DFT results

* gas-phase ligand exchange Pt(MeCp)(CH3)3 + AlH3 → PtH(MeCp)(CH3)2 + AlH2(CH3): ωB97M-V//ωB97X-D3(BJ) (remark: not checked against measurements) reaction enthalpy at 298 K -59.8 kJ/mol, Gibbs energy of reaction at 100 °C and 1 bar -69.8 kJ/mol, Gibbs energy of reaction at 200 °C and 1 bar -72.6 kJ/mol, Gibbs energy of reaction at 300 °C and 1 bar -75.3 kJ/mol, Gibbs energy of reaction at 400 °C and 1 bar -78.1 kJ/mol
* gas-phase reaction MoO2Br2 + cyclo[OSiH2OSiH2] → MoO2(OSiH2OSiH2Br)Br, second reactant: a molecular model of a siloxane ring of two Si; surface modeled: silica: ωB97M-V//ωB97X-D3(BJ) (remark: not checked against measurements) reaction enthalpy at 298 K -115.8 kJ/mol, Gibbs energy of reaction at 100 °C and 1 bar -58.7 kJ/mol, Gibbs energy of reaction at 200 °C and 1 bar -41.9 kJ/mol, Gibbs energy of reaction at 300 °C and 1 bar -25.1 kJ/mol, Gibbs energy of reaction at 400 °C and 1 bar -8.3 kJ/mol
* exchange reaction WF6(g) + Al(CH3)3(g) → W(CH3)F5(g) + Al(CH3)2F(g): PW6B95-D3(BJ)//ωB97X-D3(BJ) (remark: not checked against measurements) reaction enthalpy at 298 K -31.4 kJ/mol
* gas-phase reaction Nb(CH3O)5 → NbH(CH3O)4 + HCHO: r2SCAN-D4//PBE0-D3(BJ) (remark: not checked against measurements) reaction enthalpy at 298 K 217.8 kJ/mol
* addition channel of the gas-phase MoOF4 + H2 reaction leading to MoH(OH)F4: r2SCAN-D4//ωB97X-D3(BJ) (remark: not checked against measurements) reaction enthalpy at 298 K 127.4 kJ/mol
* gas-phase reaction CoCp(CO) + SiH3NHSiH3 → CoH(N(SiH3)2)Cp(CO), second reactant: a molecular model of an imide bridge; surface modeled: silicon nitride: ωB97M-V//ωB97X-D3(BJ) (remark: not checked against measurements) reaction enthalpy at 298 K 25.8 kJ/mol, Gibbs energy of reaction at 100 °C and 1 bar 102.2 kJ/mol, Gibbs energy of reaction at 200 °C and 1 bar 122.7 kJ/mol, Gibbs energy of reaction at 300 °C and 1 bar 143.0 kJ/mol, Gibbs energy of reaction at 400 °C and 1 bar 163.2 kJ/mol
* the gas-phase ligand exchange MoCp(CO)2(NO) + AlCl3 → MoCl(CO)2(NO) + AlCpCl2: PW6B95-D3(BJ)//ωB97X-D3(BJ) (remark: not checked against measurements) reaction enthalpy at 298 K 143.5 kJ/mol
* gas-phase reaction MoCp(CO)2(NO) → MoCp(CO)2 + NO: rev-vdW-DF2//PBE0-D3(BJ) (remark: not checked against measurements; a ground state's spin is unsure) reaction enthalpy at 298 K 388.1 kJ/mol
* gas-phase reaction SnEt2 → SnHEt + C2H4: ωB97M-V//PBE0-D3(BJ) (remark: not checked against measurements) reaction enthalpy at 298 K 107.2 kJ/mol, Gibbs energy of reaction at 298 K and 1 bar 62 kJ/mol, Gibbs energy of reaction at 500 K and 1 bar 29 kJ/mol, Gibbs energy of reaction at 700 K and 1 bar -4 kJ/mol
* gas-phase abstraction Co(tmeda)Cl2 + CH3 → Co(CH3N(CH3)CH2CHN(CH3)CH3)Cl2 + CH4, tmeda: tetramethylethylenediamine: PW6B95-D3(BJ)//ωB97X-D3(BJ) (remark: the same calculation in ωB97M-V missed its lab check on transition metals' reaction enthalpies; spin-contaminated) reaction enthalpy at 298 K -66.5 kJ/mol
* gas-phase protolysis Co(acac)2 + HCOOH → Co(HCOO)(acac) + Hacac, Hacac: acetylacetone (enol), acac: acetylacetonate: PW6B95-D3(BJ)//ωB97X-D3(BJ) (remark: the same calculation in ωB97M-V missed its lab check on transition metals' reaction enthalpies) reaction enthalpy at 298 K 36.1 kJ/mol
* the gas-phase reaction Zr(CH3)2Cp2 → ZrCp2 + C2H6: r2SCAN-D4//PBE0-D3(BJ) (remark: not checked against measurements) reaction enthalpy at 298 K 161.3 kJ/mol